DFT results

compound & space group & theory & result \\
\hline
Al7 Cu16 Ho6 & Fm-3m, cubic & r2SCAN meta-GGA & N_5d(EF) of Ho in states/(eV·Ho atom) 0.93; N_3d(EF) of Cu in states/(eV·Cu atom) 0.12; N_3p(EF) of Al in states/(eV·Al atom) 0.49 \\
Ag1 Pt4 Sr2 Zn3 & P-4m2, tetragonal & r2SCAN meta-GGA & CIE L* 79; redness (a*) 0.00; b* (CIELAB color) 4; C* (CIELAB color) 4 \\
Ir1 Pt3 Si4 Zr2 & P-4m2, tetragonal & r2SCAN meta-GGA & shear modulus 95.3 GPa; Young modulus 248 GPa; Poisson's ratio 0.30; density ρ 11.2 g/cm^3; bulk modulus (K) 205 GPa; universal anisotropy factor AU 0.24 \\
AgCdCl4 & P21/c & r2SCAN+rVV10 shifted to the HSE06 gap & calculated absorption onset relative to the band gap 0.03 eV; optical absorption edge at 10 μm⁻¹ (direct transitions only) 1.67 eV; α_dir(589 nm) 17 per μm; ideal solar cell efficiency for a 0.5 μm thick absorber with direct absorption only 29.1 % \\
Cr1 Li1 O6 Y2 & P21/c, monoclinic & HSE06 hybrid DFT & calculated minimum direct band gap 2.16 eV \\
In6 Mg12 Ru1 & R-3, rhombohedral & r2SCAN meta-GGA & ε″ (interband, 0.5 eV) 137; ε″ (interband, 0.75 eV) 95; ε″ (interband, 1 eV) 71; ε″ (interband, 1.25 eV) 54; ε″ (interband, 1.5 eV) 40; ε″ (interband, 2 eV) 28 \\
Br6 Ca1 Cs1 Sc1 & P312, trigonal & r2SCAN+rVV10 & effective mass of holes in the a–b plane 4.4 m0; hole effective mass along the c axis 25 m0 \\
KNp6O18 & P1 & r2SCAN+U & net magnetic moment μ 0.04 μ_B/atom \\
H1 Pa1 S5 Sr2 & Cmc21, orthorhombic & r2SCAN meta-GGA & calculated minimum direct band gap 1.88 eV; calculated fundamental gap including spin–orbit effects 1.52 eV \\
tavorite LiCr(PO4)F & - & r2SCAN+U & net magnetic moment μ 0.38 μ_B/atom \\
Cs1 F3 H1 & P21/c, monoclinic & HSE06 hybrid DFT & calculated electronic band gap 4.17 eV \\
Au2 Ca2 Ga1 & C2/m, monoclinic & r2SCAN meta-GGA & N_3d(EF) of Ca in states/(eV·Ca atom) 0.50; N_5d(EF) of Au in states/(eV·Au atom) 0.082; N_4s(EF) of Ga in states/(eV·Ga atom) 0.042; N_4p(EF) of Ga in states/(eV·Ga atom) 0.95 \\
Eu2 F1 K1 O10 Si4 & P21/c, monoclinic & r2SCAN meta-GGA & electron density-of-states effective mass 0.47 m0; effective density of states in the conduction band at room temperature 8.1e+18 cm^-3; spacing of the two lowest conduction bands in the spin channel of the CBM 0.54 eV; energy of the opposite-spin conduction band minimum above the CBM 0.10 eV; valence-band density-of-states effective mass 29 m0; NV (300 K) 3.9e+21 cm^-3 \\
Au1 Hf1 In1 Ti1 & P4mm, tetragonal & r2SCAN meta-GGA & n(In 5s) per atom summed over filled states 1.1; DOS-weighted average of E − EF over occupied In 5s states -6.30 eV; n(In 5p) per atom summed over filled states 2.4; DOS-weighted average of E − EF over occupied In 5p states -3.16 eV \\
Fe1 Se3 U1 & Cmcm, orthorhombic & r2SCAN meta-GGA & distance to the convex hull 34 meV per atom; cohesive energy of the solid 4.61 eV per atom; density ρ 8.02 g/cm^3; formation energy with SOC -1.067 eV per atom \\
B5 Cd1 O10 Rb3 & P21/c, monoclinic & r2SCAN meta-GGA & hole eff. mass (3° from bc-plane normal) 3.5 m0; valence-band hole effective mass at an angle of 3° to c 7.6 m0; mh* along b 47 m0 \\
O7 Se2 Th1 & P21/c, monoclinic & r2SCAN meta-GGA & electron band mass 4.60 m0 \\
Te4 Tl3 U1 & P2/c, monoclinic & r2SCAN+rVV10 & net magnetic moment μ 0.00 μ_B/atom \\
P1 Rh1 Sr2 & R3m, rhombohedral & r2SCAN+rVV10 & N_4d(EF) of Sr in states/(eV·Sr atom) 0.49; N_4d(EF) of Rh in states/(eV·Rh atom) 0.94; N_3p(EF) of P in states/(eV·P atom) 0.69 \\
Y6RuAg5 & Cmmm & r2SCAN meta-GGA & 400–700 nm absorption cross section per volume of a sphere in water in the small-particle limit 28 μm²/μm³; 700–1350 nm absorption cross section per volume of a sphere in water in the small-particle limit 9.1 μm²/μm³ \\
Al2 C2 Hf3 Nb1 & P3m1, trigonal & r2SCAN meta-GGA & 400–700 nm absorption cross section per volume of a sphere in water in the small-particle limit 14 μm²/μm³; 700–1350 nm absorption cross section per volume of a sphere in water in the small-particle limit 6.1 μm²/μm³ \\
F3 Mn1 & P42/mnm, tetragonal & r2SCAN+U shifted to the HSE06 gap & n∞ 1.69; ε∞ 2.85; optical constant n at 589 nm 1.76; Δn(λ → ∞) 0.010; double refraction for 589 nm light 0.055; Abbe's number 9.9 \\
Mn1 O6 Sb1 Sr2 & I4/m, tetragonal & HSE06 hybrid DFT & calculated electronic band gap 2.01 eV \\
K4Tl3MnO8 & C2/m & r2SCAN meta-GGA & calculated fundamental gap including spin–orbit effects 0.57 eV \\